Relaxed structures from a DFT study of Zn on Ga's site at the P core of the 30° Shockley partial in GaP (F-43m)

They can include metastable forms and reference structures, such as a clean host or a free molecule. Learned potentials proposed many of the starting structures, and made any amorphous part.

The defect in the dipole's cell (Ga287P288Zn, charge -3), relaxed in r2SCAN:
576
Lattice="20.6184 -18.908 0.9328 19.5518 18.908 -0.8187 0 0 15.4207" pbc="T T T"
P 12.012 9.039 -0.341
Ga 27.626 9.844 -0.272
P 16.533 5.894 -0.175
Ga 25.442 6.681 -0.195
P 18.74 9.033 -0.154
P 25.415 9.034 -0.197
Ga 14.255 9.818 -0.221
P 14.282 12.187 -0.196
P 21.074 2.744 -0.068
Ga 16.592 3.534 -0.113
Ga 23.287 3.535 -0.092
P 23.225 5.892 -0.144
Ga 18.762 6.674 -0.143
Ga 20.968 9.82 -0.147
P 20.971 12.176 -0.111
Ga 16.525 12.968 -0.122
Ga 23.196 12.969 -0.135
P 23.216 15.318 -0.06
Ga 14.628 0.386 0.03
P 16.582 15.328 -0.038
Ga 18.826 16.131 -0.01
P 12.483 -0.449 0.105
Ga 25.824 -2.747 0.23
Ga 12.488 -2.813 0.256
P 28.167 -6.671 0.392
Ga 10.324 -6.055 0.432
P 10.347 -3.752 0.443
P 30.423 -3.448 0.39
Ga 30.406 -5.837 0.483
P 8.074 -6.731 0.578
Ga 5.874 -2.765 0.705
Ga 32.692 -2.701 0.829
P 5.935 -0.43 0.916
Ga 3.797 0.389 0.95
P 39.604 -0.408 1.067
Ga 37.417 0.396 1.122
P 32.863 -0.354 1.231
P 4.077 2.753 1.184
Ga 6.371 3.498 1.308
P 6.391 5.884 1.344
Ga 33.164 3.604 1.444
P 33.202 5.952 1.479
Ga 8.642 6.649 1.513
P 9.21 -0.592 1.618
P 10.986 2.677 1.64
P 30.951 2.888 1.61
Ga 28.76 6.734 1.611
P 28.748 9.074 1.631
Ga 10.892 9.856 1.561
Ga 13.201 3.513 1.734
P 13.162 5.886 1.66
P 26.56 5.903 1.725
Ga 15.395 6.672 1.738
P 15.385 9.038 1.719
Ga 24.307 9.828 1.74
P 17.731 2.748 1.836
P 24.405 2.749 1.841
Ga 19.948 3.533 1.847
Ga 26.613 3.544 1.778
P 19.888 5.892 1.792
Ga 22.11 6.679 1.785
P 22.085 9.035 1.776
Ga 17.62 9.82 1.772
P 17.635 12.181 1.807
P 24.306 12.179 1.772
Ga 19.868 12.972 1.827
P 28.883 -0.39 1.884
Ga 24.532 0.39 1.939
P 19.91 15.33 1.907
Ga 22.142 16.138 1.894
P 15.696 -0.405 1.993
P 22.323 -0.403 1.975
Ga 11.308 0.327 1.969
Ga 17.884 0.391 1.972
P 18.005 -16.142 2.127
Ga 20.235 -15.349 2.102
P 20.235 -3.545 2.106
Ga 15.786 -2.763 2.113
Ga 22.455 -2.761 2.11
P 20.297 -12.984 2.172
Ga 15.867 -12.182 2.223
Ga 22.535 -12.204 2.191
P 15.87 -9.827 2.244
P 22.552 -9.838 2.21
Ga 18.091 -9.045 2.204
P 18.069 -6.687 2.184
P 24.778 -6.692 2.226
Ga 13.622 -5.926 2.242
Ga 20.291 -5.904 2.172
P 13.593 -3.574 2.189
P 26.97 -3.536 2.2
Ga 29.202 -2.709 2.241
Ga 30.936 0.63 2.243
Ga 24.79 -9.059 2.26
Ga 27.014 -5.9 2.293
Ga 9.214 -2.861 2.307
P 29.279 -9.868 2.397
Ga 11.433 -9.097 2.351
P 11.43 -6.768 2.356
P 31.531 -6.667 2.445
Ga 6.971 -5.918 2.525
P 6.981 -3.581 2.59
Ga 33.783 -5.912 2.655
P 33.834 -3.549 2.738
Ga 36.101 -2.778 2.832
Zn 7.223 0.343 2.792
P 2.687 -0.405 2.862
Ga 0.512 0.398 2.915
P 36.325 -0.419 3.037
Ga 34.138 0.362 3.132
P 7.526 2.677 3.21
P 34.245 2.753 3.33
Ga 32.099 6.729 3.428
Ga 9.767 3.433 3.499
Ga 29.886 3.702 3.55
P 9.785 5.838 3.463
P 29.859 6.023 3.541
P 12.018 9.048 3.514
Ga 12.011 6.665 3.562
Ga 14.257 9.829 3.635
Ga 27.635 9.85 3.576
P 14.364 2.741 3.697
P 27.726 2.76 3.699
Ga 16.585 3.53 3.743
P 16.533 5.893 3.681
P 23.23 5.894 3.711
Ga 18.761 6.675 3.713
Ga 25.447 6.691 3.658
P 18.743 9.035 3.701
P 25.42 9.043 3.656
Ga 20.971 9.824 3.708
P 14.278 12.198 3.662
P 20.98 12.181 3.741
Ga 16.522 12.973 3.738
Ga 23.206 12.983 3.714
Ga 27.799 0.377 3.828
P 21.074 2.746 3.787
Ga 23.286 3.535 3.763
P 16.573 15.333 3.829
P 23.247 15.333 3.786
P 19 -0.399 3.913
P 25.604 -0.403 3.905
Ga 14.533 0.382 3.885
Ga 21.203 0.388 3.893
Ga 18.817 16.133 3.852
P 21.331 -16.141 4.022
Ga 23.588 -15.361 4.046
Ga 19.108 -2.758 4.023
P 12.353 -0.422 3.953
Ga 16.903 -15.349 4.072
P 16.963 -12.984 4.136
P 23.647 -12.99 4.118
Ga 19.189 -12.198 4.107
P 19.201 -9.834 4.13
Ga 21.431 -9.053 4.133
P 21.412 -6.69 4.11
Ga 16.95 -5.902 4.112
Ga 23.643 -5.91 4.138
P 16.899 -3.545 4.051
P 23.587 -3.55 4.062
Ga 12.449 -2.779 4.098
Ga 25.815 -2.755 4.095
Ga 25.9 -12.224 4.196
P 25.919 -9.845 4.2
Ga 14.758 -9.044 4.182
P 14.738 -6.693 4.169
P 28.17 -6.67 4.246
P 30.437 -3.445 4.241
P 12.547 -9.84 4.269
Ga 28.162 -9.055 4.3
Ga 10.301 -5.948 4.267
Ga 30.411 -5.836 4.336
P 10.275 -3.617 4.254
P 8.077 -6.717 4.425
Ga 5.913 -2.719 4.565
Ga 32.728 -2.734 4.672
P 6.018 -0.385 4.707
Ga 31.004 0.627 4.724
Ga 3.858 0.376 4.787
P 39.569 -0.406 4.946
Ga 37.375 0.395 5.01
P 4.088 2.751 5.027
P 33.05 -0.412 5.079
Ga 6.386 3.485 5.101
P 6.398 5.875 5.197
Ga 33.185 3.611 5.28
P 33.21 5.957 5.335
P 30.986 2.872 5.428
Ga 8.648 6.644 5.356
Ga 10.892 9.856 5.416
P 9.066 -0.561 5.509
P 10.975 2.681 5.491
P 13.16 5.885 5.515
Ga 28.756 6.751 5.492
P 28.744 9.09 5.496
Ga 13.188 3.51 5.59
Ga 26.605 3.551 5.614
P 19.888 5.891 5.647
P 26.557 5.911 5.58
Ga 15.392 6.672 5.593
Ga 22.11 6.678 5.638
P 15.386 9.038 5.572
P 22.084 9.034 5.63
Ga 17.622 9.82 5.626
Ga 24.306 9.828 5.594
P 24.304 12.178 5.625
P 29.061 -0.34 5.73
P 17.726 2.748 5.692
P 24.399 2.75 5.697
Ga 19.945 3.531 5.703
P 17.641 12.18 5.659
Ga 19.874 12.973 5.678
Ga 22.159 16.139 5.733
P 15.659 -0.399 5.835
P 22.301 -0.405 5.844
Ga 17.858 0.39 5.819
Ga 24.501 0.391 5.818
P 19.924 15.331 5.757
Ga 11.144 0.317 5.859
P 17.995 -16.143 5.986
Ga 20.229 -15.349 5.958
P 20.296 -12.984 6.028
Ga 22.535 -12.202 6.044
P 18.066 -6.684 6.044
Ga 20.288 -5.904 6.031
P 13.564 -3.551 6.036
P 20.229 -3.545 5.966
Ga 15.762 -2.756 5.965
Ga 22.449 -2.762 5.969
Ga 15.872 -12.177 6.078
P 15.871 -9.822 6.103
P 22.554 -9.835 6.064
Ga 24.794 -9.055 6.113
Ga 18.091 -9.042 6.062
P 24.786 -6.686 6.08
Ga 13.608 -5.904 6.095
Ga 27.025 -5.888 6.147
P 26.994 -3.519 6.053
Ga 29.231 -2.678 6.089
Ga 11.421 -9.056 6.201
P 11.405 -6.716 6.192
Ga 9.173 -2.754 6.2
P 29.281 -9.872 6.251
P 31.529 -6.666 6.302
Ga 6.968 -5.923 6.374
P 6.978 -3.592 6.444
Ga 33.779 -5.91 6.52
P 33.823 -3.545 6.618
Ga 36.086 -2.767 6.699
P 2.712 -0.403 6.695
Ga 7.255 0.305 6.684
Ga 0.537 0.399 6.759
P 36.259 -0.402 6.934
Ga 34.054 0.42 7.052
P 7.498 2.684 7.059
P 34.234 2.785 7.195
Ga 9.769 3.426 7.348
P 9.775 5.831 7.319
Ga 32.091 6.733 7.279
Ga 29.892 3.599 7.384
P 29.874 5.955 7.386
Ga 12.006 6.658 7.415
P 12.016 9.043 7.369
Ga 27.628 9.863 7.433
P 27.708 2.777 7.543
P 16.531 5.894 7.536
Ga 25.443 6.688 7.515
P 25.418 9.043 7.511
Ga 14.258 9.822 7.488
P 14.285 12.19 7.515
Ga 27.876 0.424 7.62
P 14.359 2.742 7.552
P 21.07 2.745 7.644
Ga 16.579 3.531 7.599
Ga 23.284 3.536 7.619
P 23.226 5.894 7.567
Ga 18.76 6.675 7.568
P 18.743 9.036 7.556
Ga 20.971 9.825 7.562
P 20.98 12.183 7.597
Ga 16.528 12.97 7.589
Ga 23.208 12.982 7.567
P 23.243 15.336 7.642
P 25.664 -0.392 7.73
Ga 14.513 0.381 7.743
P 16.589 15.33 7.674
Ga 18.835 16.131 7.701
P 12.332 -0.41 7.811
P 18.966 -0.399 7.771
Ga 21.175 0.386 7.755
P 21.339 -16.14 7.871
Ga 23.595 -15.356 7.881
Ga 16.904 -15.346 7.933
P 16.88 -3.541 7.905
P 23.596 -3.545 7.913
Ga 19.093 -2.757 7.879
Ga 25.825 -2.747 7.941
P 16.965 -12.982 7.993
P 23.649 -12.987 7.969
Ga 19.191 -12.198 7.963
Ga 25.901 -12.222 8.039
P 19.205 -9.834 7.985
Ga 21.435 -9.052 7.988
Ga 14.749 -9.038 8.036
P 14.721 -6.684 8.023
P 21.418 -6.689 7.964
Ga 16.938 -5.898 7.968
Ga 23.649 -5.907 7.99
Ga 12.43 -2.762 7.96
P 12.53 -9.823 8.12
P 25.919 -9.844 8.053
P 28.168 -6.673 8.102
Ga 10.293 -5.926 8.128
P 10.258 -3.6 8.118
P 30.423 -3.449 8.101
Ga 28.162 -9.057 8.152
Ga 30.407 -5.838 8.193
P 8.073 -6.71 8.28
Ga 5.917 -2.753 8.406
Ga 32.692 -2.702 8.54
P 6.023 -0.396 8.592
Ga 3.848 0.388 8.625
P 39.615 -0.409 8.795
Ga 37.425 0.395 8.844
P 32.861 -0.355 8.942
P 4.075 2.757 8.878
Ga 6.359 3.503 8.956
P 6.393 5.886 9.047
Ga 33.165 3.604 9.153
P 33.203 5.953 9.185
Ga 8.646 6.645 9.211
P 10.971 2.686 9.35
P 30.951 2.889 9.32
Ga 28.761 6.744 9.319
P 28.745 9.086 9.338
Ga 10.893 9.854 9.271
Ga 13.187 3.512 9.445
P 13.158 5.885 9.371
P 26.561 5.909 9.434
Ga 15.391 6.671 9.449
P 15.385 9.038 9.429
Ga 24.304 9.825 9.449
P 9.08 -0.548 9.524
P 17.718 2.746 9.548
P 24.406 2.75 9.55
Ga 26.614 3.548 9.487
P 19.884 5.888 9.503
Ga 22.106 6.676 9.495
P 22.082 9.033 9.486
Ga 17.621 9.821 9.481
P 17.64 12.184 9.517
P 24.3 12.175 9.481
Ga 19.875 12.975 9.535
P 28.884 -0.391 9.593
Ga 24.533 0.391 9.646
Ga 19.939 3.529 9.559
P 19.928 15.335 9.618
Ga 22.166 16.138 9.596
P 15.619 -0.397 9.71
P 22.324 -0.403 9.68
Ga 11.162 0.333 9.732
Ga 17.83 0.387 9.684
P 18.009 -16.143 9.838
Ga 20.24 -15.35 9.81
P 20.233 -3.545 9.813
Ga 15.749 -2.754 9.826
Ga 22.454 -2.761 9.819
P 20.3 -12.986 9.882
Ga 15.867 -12.18 9.932
Ga 22.537 -12.205 9.897
P 15.87 -9.825 9.95
P 22.553 -9.838 9.92
Ga 18.091 -9.044 9.913
P 18.068 -6.686 9.891
P 24.779 -6.693 9.935
Ga 20.29 -5.904 9.881
P 13.545 -3.544 9.899
P 26.972 -3.537 9.91
Ga 24.791 -9.059 9.966
Ga 13.599 -5.897 9.955
Ga 27.015 -5.901 10.003
Ga 29.203 -2.71 9.951
Ga 30.935 0.631 9.952
P 29.281 -9.872 10.107
Ga 11.413 -9.036 10.06
P 11.386 -6.686 10.066
Ga 9.164 -2.765 10.07
P 31.531 -6.669 10.156
Ga 6.965 -5.936 10.23
P 6.975 -3.603 10.299
Ga 33.784 -5.913 10.365
P 33.835 -3.55 10.449
Ga 36.102 -2.779 10.542
Ga 7.25 0.364 10.547
P 2.755 -0.402 10.568
Ga 0.556 0.395 10.63
P 36.323 -0.42 10.749
Ga 34.136 0.361 10.842
P 7.479 2.721 10.913
P 34.247 2.752 11.038
Ga 32.097 6.735 11.126
Ga 9.761 3.431 11.199
P 9.772 5.833 11.179
P 29.858 6.025 11.248
P 12.014 9.041 11.226
Ga 29.886 3.703 11.258
Ga 12.006 6.655 11.273
Ga 14.255 9.824 11.345
Ga 27.636 9.845 11.288
P 14.348 2.734 11.411
P 27.727 2.761 11.407
P 16.526 5.887 11.392
P 23.23 5.893 11.42
Ga 18.756 6.671 11.424
Ga 25.447 6.69 11.368
P 18.741 9.032 11.411
P 25.419 9.043 11.366
Ga 20.97 9.822 11.418
P 14.278 12.194 11.373
Ga 16.522 12.971 11.447
Ga 23.21 12.977 11.427
Ga 27.799 0.378 11.536
P 21.073 2.745 11.494
Ga 16.575 3.523 11.457
Ga 23.286 3.534 11.471
P 20.981 12.182 11.453
P 16.576 15.332 11.537
P 23.25 15.334 11.505
P 18.996 -0.402 11.603
P 25.605 -0.404 11.612
Ga 14.472 0.375 11.635
Ga 21.201 0.386 11.593
Ga 18.821 16.132 11.558
P 21.34 -16.142 11.731
Ga 23.592 -15.358 11.744
P 16.894 -3.547 11.748
Ga 19.104 -2.759 11.727
P 12.256 -0.418 11.732
Ga 16.906 -15.35 11.781
P 16.965 -12.985 11.844
P 23.648 -12.989 11.827
Ga 19.191 -12.199 11.816
P 19.203 -9.836 11.838
Ga 21.433 -9.054 11.842
P 21.414 -6.692 11.818
Ga 16.947 -5.903 11.816
Ga 23.644 -5.911 11.846
P 23.588 -3.551 11.769
Ga 12.426 -2.767 11.837
Ga 25.816 -2.755 11.803
Ga 25.898 -12.218 11.896
P 25.919 -9.842 11.908
Ga 14.757 -9.042 11.885
P 14.734 -6.691 11.865
P 12.542 -9.831 11.957
Ga 28.162 -9.055 12.008
P 28.171 -6.671 11.956
Ga 10.272 -5.899 12.017
Ga 30.411 -5.837 12.046
P 10.225 -3.541 12.032
P 30.436 -3.446 11.951
P 8.068 -6.72 12.139
Ga 5.933 -2.784 12.268
Ga 32.727 -2.734 12.382
P 6.106 -0.422 12.449
Ga 31.001 0.628 12.433
Ga 3.902 0.388 12.508
P 39.58 -0.407 12.646
Ga 37.382 0.396 12.714
P 4.084 2.758 12.74
P 33.046 -0.412 12.787
Ga 6.354 3.525 12.829
P 6.391 5.898 12.906
Ga 33.184 3.61 12.984
P 33.21 5.956 13.033
P 30.986 2.873 13.136
Ga 8.645 6.65 13.072
Ga 10.892 9.856 13.127
P 10.937 2.66 13.22
P 13.147 5.868 13.23
Ga 28.756 6.744 13.202
P 28.744 9.082 13.206
Ga 13.179 3.489 13.306
Ga 26.605 3.549 13.323
P 26.556 5.908 13.29
Ga 15.385 6.661 13.304
Ga 22.109 6.674 13.348
P 15.38 9.029 13.282
P 22.081 9.03 13.341
Ga 17.617 9.814 13.336
Ga 24.303 9.818 13.306
P 24.294 12.167 13.343
P 29.059 -0.34 13.439
P 17.731 2.746 13.399
P 24.399 2.749 13.405
Ga 19.948 3.531 13.412
P 19.887 5.889 13.357
P 17.637 12.176 13.369
Ga 19.871 12.97 13.389
P 15.693 -0.409 13.526
P 22.303 -0.406 13.545
Ga 17.883 0.388 13.516
Ga 24.502 0.389 13.524
P 19.919 15.329 13.467
Ga 22.152 16.137 13.452
P 17.999 -16.142 13.695
Ga 20.234 -15.35 13.669
P 20.297 -12.985 13.738
P 18.068 -6.687 13.746
Ga 20.289 -5.905 13.737
P 13.582 -3.573 13.736
P 20.232 -3.547 13.668
Ga 15.778 -2.766 13.671
Ga 22.451 -2.763 13.675
Ga 11.165 0.331 13.721
Ga 15.872 -12.179 13.784
Ga 22.535 -12.203 13.755
P 15.872 -9.825 13.804
P 22.554 -9.836 13.775
Ga 24.793 -9.055 13.824
Ga 18.092 -9.044 13.768
P 24.786 -6.686 13.79
Ga 13.619 -5.924 13.801
P 26.993 -3.519 13.762
Ga 29.23 -2.677 13.799
Ga 11.426 -9.081 13.897
P 11.417 -6.745 13.887
Ga 27.024 -5.888 13.857
P 29.28 -9.869 13.963
P 31.528 -6.667 14.013
Ga 6.962 -5.959 14.093
Ga 9.172 -2.891 14.069
Ga 33.779 -5.911 14.229
P 6.955 -3.626 14.18
P 33.822 -3.546 14.326
Ga 36.085 -2.767 14.406
P 2.727 -0.403 14.398
Ga 0.543 0.399 14.457
Ga 7.063 0.365 14.477
P 36.256 -0.402 14.635
P 9.171 -0.613 14.768
Ga 34.051 0.423 14.758
P 7.459 2.713 14.774
P 34.232 2.788 14.903
P 9.765 5.831 15.037
Ga 32.096 6.716 14.982
Ga 9.756 3.43 15.08
Ga 29.891 3.595 15.094
P 29.875 5.95 15.096
Ga 12.002 6.653 15.131
Ga 27.874 0.422 15.331
P 14.373 2.737 15.263
P 27.707 2.774 15.254
P 25.661 -0.393 15.44
P 18.989 -0.401 15.47
Ga 21.191 0.385 15.46
P 21.34 -16.141 15.584
Ga 23.595 -15.359 15.612
Ga 16.904 -15.345 15.641
P 16.898 -3.55 15.608
P 23.595 -3.545 15.623
Ga 19.107 -2.759 15.585
P 16.963 -12.98 15.701
P 23.648 -12.989 15.682
Ga 19.189 -12.197 15.673
P 19.204 -9.834 15.694
Ga 14.755 -9.053 15.742
Ga 21.433 -9.052 15.698
P 14.736 -6.7 15.726
P 21.416 -6.689 15.673
Ga 16.948 -5.907 15.674
Ga 23.648 -5.907 15.701
Ga 25.897 -12.219 15.762
P 12.539 -9.847 15.817
P 25.917 -9.842 15.765
Ga 28.16 -9.054 15.865
